| compound | symmetry | theory | remark | result |
|---|---|---|---|---|
| RuGaGe | F-43m | HSE06 | - | formation enthalpy -0.12 eV per atom |
| ordered Ir₃Si₀.₅Ge₀.₅ | I4̄2m, No. 121 | HSE06 | without LO-TO splitting | highest Γ-point phonon frequency 421 cm⁻¹ |